r2SCAN+rVV10+SOC gives TlAt(001) surface (space group Fm3̄m) (film thickness 14.0 Å) an electron affinity (EA) of 3.35 eV. DFT (PBEsol) gives arsenic replacing phosphorus in Sr₂Pd₄PSb₃ (space group P4̄m2) (site fraction 1/4) a DOS near E_F (about ±0.4 eV) of 0.475 states/eV per atom. DFT-LDA gives Ir₃CuZn₄ (space group I4/mmm) (remark: doubtful: it includes the strain energy of another functional's geometry) a formation energy from the elements of -0.15 eV/atom. r2SCAN meta-GGA gives Ti₂NbRh₃ (space group P4/mmm) a DOS near E_F (about ±0.2 eV) of 0.902 states/eV per atom. revPBE0 predicts that CsK₂Au₃C₆ (space group C2/m) has a calculated band gap of 3.69 eV. HSE06 hybrid DFT gives Cd substituting for In (site 1 of 5) in In5Al2Sb7 (space group Cm) (1 in 15) a calculated widest DOS gap near the Fermi level E_F of 0.616 eV and a calculated HOMO-LUMO gap of 0.000 eV. PET-OMat-S (machine-learned potential) gives MnAu₆Cd₂ (space group C2/m) (remark: not the ground state) a formation energy from the elements of -0.14 eV/atom. r2SCAN meta-GGA gives cadmium replacing gold in Nb₂AuC (space group R3̄m) (site fraction 1/7) a substitution energy E_sub of 0.37 eV. r2SCAN+D3(BJ) predicts that In₂Te₄S (space group C2/m) has an electron effective mass of 0.19 m₀. HSE06 hybrid DFT predicts that zinc replacing zirconium (6-fold site) in hexagonal ZrO (space group P6̄2m) (site fraction 1/18) has a DOS near E_F (about ±0.4 eV) of 0.197 states/eV per atom. DFT (PBEsol) predicts that Ag₇Cu₃ (space group Amm2) has a formation energy from the elements of 0.06 eV/atom. HSE06 hybrid DFT predicts that IrIn(100) surface (space group C2/m) (film thickness 6.5 Å) (remark: doubtful: it includes the strain energy of another functional's geometry) has a surface formation energy of 1.09 J m-2. HSE06 hybrid DFT predicts that antimony replacing tellurium (site 2 of 4) in Cd₅ZnSe₂Te₄ (space group P3m1) (site fraction 1/16) has a calculated HOMO-LUMO gap of 0.000 eV. HSE06 hybrid DFT predicts that ordered Zr₀.₅Ti₀.₅Fe (space group P4/mmm) (remark: doubtful: the average over energy may be far from the value at the Fermi level itself, and can even change the other way) has a DOS near E_F (about ±0.4 eV) of 0.174 states/eV per atom. vdW-DF-cx gives a 2D sheet of PbCdI₄ (space group C2/m) (1 monolayer) an electron affinity (EA) of 3.76 eV. SOGGA predicts that the (11-20) surface of Ta4GaGeC2 (space group P-6m2) (7.9 Å film) has a work function Φ of 4.07 eV. r2SCAN+rVV10 gives oxygen replacing nitrogen (next to 2 Al, 1 Ga and 1 In) in InGaAl₃N₅ (space group Cm) (site fraction 1/15) a substitution energy E_sub of -1.00 eV. r2SCAN meta-GGA predicts that Au₈Ag₃(100) surface (space group C2/m) (film thickness 4.4 Å) has a mean nearest-neighbour distance of 2.789 Å, a film thickness (nucleus to nucleus) of 3.522 Å and a shortest interatomic distance d_min of 2.767 Å. DFT (PBEsol) predicts that a neutral Ge-on-Fe antisite in Mn2FeGe3 (space group Cmmm) (36-atom cell, from the pure elements) has a defect formation enthalpy ΔH_f of 2.03 eV. HSE06 hybrid DFT gives SrMg₂F₆(112̄0) surface (space group P3̄1m) (film thickness 10.5 Å) (remark: doubtful: it includes the strain energy of another functional's geometry) a surface formation energy of 0.68 J m-2. B1WC gives Lu4Te3S2O2 (space group C2) (remark: doubtful: the k-mesh, or the interpolation on it, may be too coarse) a median energy of optical transitions of 5.163 eV. HSE06 hybrid DFT predicts that the (010) surface of AuCuF6 (space group P21/c) (5.5 Å film) has an IP of 10.22 eV. r2SCAN meta-GGA gives MgTi₅N₆(010) surface (space group C2/m) (film thickness 13.4 Å) a mean nearest-neighbour distance of 2.057 Å, a film thickness (nucleus to nucleus) of 11.95 Å and a shortest interatomic distance d_min of 1.973 Å. HSE06 hybrid DFT predicts that La₄Zn₃Ga (space group R3̄m) has an elastic tensor component C33 of 94.13 GPa, an elastic tensor component C44 of 23.93 GPa, a Hill-averaged Poisson ratio of 0.260, a polycrystalline P-wave velocity of 3.648 km/s, a polycrystalline shear wave velocity of 2.077 km/s and a Debye temperature from elastic constants of 229.1 K. DFT-LDA predicts that a neutral missing indium atom in InGa₃P₃Sb (space group Pmm2) (calculated in a cell of 32 atoms) has a calculated widest DOS gap near the Fermi level E_F of 0.274 eV and a calculated HOMO-LUMO gap of 0.000 eV. HSE06 hybrid DFT gives a neutral missing indium atom in SrInGeH (space group P3m1) (36-atom supercell, referenced to the pure elements) (remark: doubtful: it includes the strain energy of another functional's geometry) a defect formation enthalpy ΔH_f of 2.85 eV. rVV10 gives Ga substituting for Sn (site 2 of 2) in Sn3Ge2Se10 (space group P-3m1) (1 in 9) a cell parameter a of 3.920 Å, a length of lattice vector c of 28.18 Å, an average distance from the impurity site to the 6 nearest atoms of 2.687 Å and a change in average atomic volume of -1.566 %. r2SCAN+D3(BJ)+SOC gives MgPt₃(111) surface (space group Pm3̄m) (film thickness 11.3 Å) a work function Φ of 4.87 eV. r2SCAN meta-GGA gives neutral antisite lanthanum on the rhodium sublattice in LaRhAl₅ (space group P4/mmm) (28-atom supercell, referenced to the pure elements) (remark: doubtful: a label or description may not fit the structure that was computed) a defect formation enthalpy ΔH_f of 3.90 eV. optB86b-vdW gives Ga substituting for Ti in ZrTiSe4 (space group P2/m) (1 in 4) a DOS near E_F (about ±0.4 eV) of 0.269 states/eV per atom. r2SCAN meta-GGA gives neutral antisite bismuth on the scandium sublattice (site 2 of 3) in Sc₅BiTe₄ (space group Immm) (30-atom supercell, referenced to the pure elements) a defect formation enthalpy ΔH_f of 2.91 eV. HSE06 hybrid DFT predicts that Zn₂Hg₃Se₂Te₃ (space group Cm) (remark: doubtful: it includes the strain energy of another functional's geometry) has an energy of mixing ΔE_mix (reference states: Zn₅Se₂Te₃ and Hg₅Se₂Te₃, both in space group Imm2) of 5.604 meV/atom.